r2SCAN+rVV10 on rev-vdW-DF2 geometries gives one Bi atom on free-standing monolayer 1H-NbS2 with two S vacancies, one in each face and as close as they can be (remark: not checked against measurements; noisy, as this method makes the sheet falsely magnetic) a barrier to pass through the sheet from where it lands of 1.98 eV.
HSE06+rVV10 on r2SCAN+rVV10 geometries predicts that one Pd adatom on free-standing monolayer 1H-MoS2 with a 21.8° pentagon-heptagon tilt boundary containing Mo-Mo bonds (remark: not checked against measurements) has a barrier to pass through the sheet from where it lands of 1.96 eV.
r2SCAN+rVV10 predicts that single Au atom on Se-deficient freestanding monolayer 1H-WSe2, two neighbouring Se atoms removed from the top surface (remark: not checked against measurements) has a barrier to pass through the sheet from where it lands (from above) of 4.58 eV and a barrier to pass through the sheet from where it lands (from below) of 2.21 eV.
rev-vdW-DF2 on r2SCAN+rVV10 geometries gives one In atom on free-standing monolayer 1H-MoSe2 with two neighbouring empty Se columns (remark: not checked against measurements; leaving the opening costs more) a barrier to pass through the sheet from where it lands of 0.69 eV.
r2SCAN+rVV10 predicts that single Ti atom on Se-deficient freestanding monolayer 1H-WSe2, two neighbouring Se atoms removed from the top surface (remark: not checked against measurements; the top is a crossing of two electronic states) has a barrier to pass through the sheet from where it lands (from above) of 3.59 eV and a barrier to pass through the sheet from where it lands (from below) of 0.66 eV.
RPBE on r2SCAN+rVV10 geometries gives Na/1H-WS2 free-standing monolayer with a four-S vacancy cluster made of two adjacent empty columns (one Na atom) (remark: not checked against measurements) a barrier to pass through the sheet from where it lands of 5.12 eV.
RPBE on r2SCAN+rVV10 geometries gives Ir single atom on a free-standing 1H-WSe2 monolayer with a single O-for-Se substitution in the top Se layer (remark: not checked against measurements; the saddle is unconfirmed; a trap on the path costs more to leave; from below, a trap on the path costs more to leave) a barrier to pass through the sheet from where it lands (from above) of 1.60 eV and a barrier to pass through the sheet from where it lands (from below) of 2.01 eV.
RPBE on r2SCAN+rVV10 geometries gives single Ga atom on suspended single-layer 1H-WS2 with one V_S in the top face (remark: not checked against measurements) a barrier to pass through the sheet from where it lands (from above) of 6.00 eV and a barrier to pass through the sheet from where it lands (from below) of 5.54 eV.